First-principles data

When Rb2AuVSe4 in Fddd is calculated with r²SCAN+rVV10, the E$_{hull}$ is 5 meV atom⁻¹, the cohesive energy (E$_{coh}$) is 3.62 eV atom⁻¹, the density ρ is 5.14 g/cc and the SOC-corrected formation energy is -0.970 eV atom⁻¹.
We ran r²SCAN+U on Co$_{3}$La$_{2}$O$_{9}$Sr in P-1, no. 2 and found that its net magnetic moment μ is 0.33 Bohr magnetons per atom.
When NaAg2ICl8 in P2/m is calculated with r²SCAN+rVV10 shifted to the HSE06 gap, the refractive index for 589 nm light polarised parallel to the b-axis is 1.32, the RI at 589 nm (7° from the c axis) is 1.68 and the refractive index at 589 nm nearly normal to the bc plane is 1.77.
When Na$_{2}$Mn(SO$_{4}$)$_{2}$·2H$_{2}$O in P2$_{1}$/c, no. 14 is calculated with r²SCAN+U, the G is 21.7 GPa, the elastic modulus (E) is 56.1 GPa, the Poisson coefficient is 0.29, the density ρ is 2.77 g/cc, the bulk modulus B is 44.5 GPa and the A$_{U}$ is 0.49. Experimentally, it has a density of 2.741 g/cm³ (directly measured density).
When Y5Al2Bi in I4/mcm is calculated with r²SCAN, the n(Y 4d) per atom summed over filled states is 2.0, the occupied Y 4d band centre relative to E$_{F}$ is -1.62 eV, the n(Al 3p) per atom summed over filled states is 2.4, the occupied Al 3p band centre relative to E$_{F}$ is -1.64 eV, the n(Bi 6s) per atom summed over filled states is 1.6 and the occupied Bi 6s band centre relative to E$_{F}$ is -11.49 eV.
When FeNiPt$_{2}$ in P4/mmm, no. 123 is calculated with r²SCAN, the reflectance at a wavelength of 450 nm is 70 %, the reflectance at a wavelength of 550 nm is 63 %, the reflectance at a wavelength of 633 nm is 63 % and the reflectance at a wavelength of 650 nm is 63 %.
When La$_{6}$Pt$_{3}$Te in P2$_{1}$/m, no. 11 is calculated with r²SCAN, the V$_{zz}$(Te) is 4.17 ×10²¹ V/m² and the (V$_{xx}$ − V$_{yy}$)/V$_{zz}$ at the Te site is 0.21.
When Ca3CuGa3Ge2 in P-62m is calculated with r²SCAN, the DOS at the Fermi level is 0.19 per eV per atom.